First-principles data

hybrid DFT (HSE06) gives indium impurity on the Si site at the C49 TiSi2(010)/Si(001) interface (1.69 × 10¹⁴ atoms per square centimeter) (remark: a nearly equal site gives another shift; the contact is strongly strained; an idealized interface; the same calculation in r2SCAN failed its lab check) an interface segregation energy E_seg with respect to bulk Si of -1.25 eV, an E_seg (bulk C49-TiSi2 → interface) of -1.54 eV and a ΔE_partition (Si → C49-TiSi2) of 0.29 eV.
r2SCAN+rVV10 predicts that IrO2(110) on an Ag2ZnSiS4(010) substrate (remark: this method failed a lab check: work of separation) has a W_sep of 1.56 J/m^2.
r2SCAN+rVV10 with HSE06 band edges gives ML GaTe on an Al(110) electrode (remark: this method failed a lab check: a barrier's change between two contacts, against spectra) an n-type barrier height of 0.511 eV and a p-type barrier height of 1.611 eV.
r2SCAN+rVV10 predicts that hexagonal La(0001) on a GaAs(110) substrate has a shortest distance across the interface of 2.94 Å and an interface dipole Δ of -0.98 eV.
r2SCAN+rVV10 with dielectric-dependent hybrid r2SCAN band edges predicts that P-4m2 InGaP2(001) [zincblende (100)] on F-43m AlAs(100), fit 2 (remark: not checked against measurements) has a VBM of InGaP2 relative to AlAs of 0.26 eV and a CBM of InGaP2 relative to AlAs of -0.08 eV.
r2SCAN with HSE06 band edges predicts that WIr3 on top of Si(001) (remark: this method failed its lab check) has an n-type barrier height of 0.67 eV and a p-type barrier height of 0.45 eV.
r2SCAN+rVV10 gives Pmc21 AlGaN2(100) [wurtzite (11-20)] on R-3c Ga2O3(01-12) a W_sep of 3.63 J/m^2, a shortest distance across the interface of 1.81 Å and an interface dipole Δ of -0.19 eV.
DFT (r2SCAN) predicts that largely disordered Lu on amorphous HfO2 with 4.5 O/nm² between them (remark: a learned potential made the glass; this method failed its lab check) has an effective metal work function of 3.381 eV.
r2SCAN+rVV10 gives ThTe(110) on a Sb2Te3(0001) substrate a shortest distance across the interface of 3.13 Å and an interface dipole Δ of -1.52 eV.
r2SCAN+rVV10 with HSE06 band edges gives the CdGeAs2(110)/AlAs(110) heterojunction (remark: not checked against measurements) a VBM of CdGeAs2 relative to AlAs of 0.65 eV and a CBM of CdGeAs2 relative to AlAs of -0.88 eV.
r2SCAN+rVV10 with HSE06 band edges gives V(110)/LaAlO3(10−14) an n-type barrier height of 1.21 eV.
DFT (r2SCAN) predicts that a crystalline IrNb gate on a-ZrO2, with 2 interfacial O atoms per nm² (remark: a learned potential made the glass; this method failed its lab check) has an effective metal work function of 4.120 eV.
r2SCAN+rVV10 with HSE06 band edges predicts that Ni(111)/diamond-type C(110) has an n-type barrier height of 4.11 eV. In experiments on Ni on C (diamond), the Schottky barrier for electrons is 4.3 eV (film, (111) face, P-doped, oxygen-terminated surface, approximate, same for other metals).
r2SCAN+rVV10 predicts that I4/mmm NbPd3(112) on Pnma Pd3B(010) has a W_sep of 3.56 J/m^2, a shortest distance across the interface of 2.64 Å and a contact potential difference of 0.55 eV.
r2SCAN+rVV10 gives Fm-3m LuS(100) on Fm-3m ZrB12(100) a W_sep of 2.84 J/m^2, a shortest distance across the interface of 2.50 Å and a contact potential difference of -2.39 eV.
r2SCAN+rVV10 predicts that C2/c CaAl4O7(100) on Ibam SiSe2(110) has a W_sep of 0.29 J/m^2, a shortest distance across the interface of 2.99 Å and an interface dipole Δ of 0.60 eV.